Simulation summary

amorphous InGaZnO₄ surface carrying 6.9 × 10¹⁴ OH/cm², band of the O-H stretch of OH bonded to Ga and In (one mode per cell) at the reacting site before the step O-HfCl3* + H2O → O-HfCl2(OH)* + HCl (earlier: HfCl4 binds at O-H and loses Cl as HCl), A_cell = 1.2 nm² by rev-vdW-DF2 (remark: one small patch, and a learned potential made the glass; other bonds also changed, which the equation doesn't show) => d_avg of the bonds involved in the stretching mode 0.976 Å
amorphous SiO₂ surface carrying 4.1 × 10¹⁴ OH/cm², band of the symmetric Si-O stretch of OH bonded to Si (mixed with the Si-O stretch of OH bonded to Si; one mode per cell), A_cell = 1.5 nm² by HSE06-D3(BJ) (remark: one small patch, and a learned potential made the glass) => d_avg of the bonds involved in the stretching mode 1.620 Å
bare (0001) surface of β-Si₃N₄, band of the C-H stretch of CH3 bonded to N (the higher in wavenumber of 2 such; one mode per cell) at the reacting site after the step SiMe3(NMe2) → SiMe3* + NMe2*, A_cell = 1.5 nm² by GGA-PBEsol (remark: the product may have lower forms) => d_avg of the bonds involved in the stretching mode 1.106 Å
dimerized Si(100)-(2×1) slab with one Si–NH₂ and one Si–H bond per dimer (all Si–NH₂ on the same side of the row), band of the C-H stretch of CH2 bonded to C and N (the lower in wavenumber of 2 such; 3 modes per cell) at the reacting site after the step N-H* + Hf(NEtMe)4 → N-Hf(NEtMe)3* + HNEtMe, A_cell = 1.2 nm² by GGA-PBEsol (remark: the product may have lower forms) => d_avg of the bonds involved in the stretching mode 1.117 Å
hydroxylated m-HfO₂(-111) surface (OH coverage: 2.3 nm⁻² terminal, 2.3 nm⁻² bridging), band of the antisymmetric Hf-O stretch of O bonded to three Hf and Si (mixed with the skeletal bend at Si bonded to three Cl and two O; one mode per cell) at the reacting site after the step O-H* + SiCl4 → O-SiCl3* + HCl, A_cell = 1.3 nm² by r2SCAN+rVV10 (remark: the product may have lower forms) => d_avg of the bonds involved in the stretching mode 2.297 Å, longitudinal Cartesian force constant between the bonded atoms 0.0 eV/Å²
dimerized Ge(100)-(2×1) slab with one Ge–OH and one Ge–H bond per dimer (all Ge–OH on the same side of the row), band of the Hf-O stretch of OH bonded to Ge and Hf (mixed with the antisymmetric Hf-Cl stretch of Cl bonded to Hf; one mode per cell) at the reacting site after the step O-H* + HfCl4 → O-HfCl3* + HCl, A_cell = 1.3 nm² by GGA-PBEsol (remark: the product may have lower forms) => d_avg of the bonds involved in the stretching mode 2.203 Å